Calculated properties

[r²SCAN] cubic Co8N in Fm-3m, (111) slab: WF = 5.2 eV
[r²SCAN] tetragonal MnNiAl2 in P4/mmm, (103) slab: WF = 4.4 eV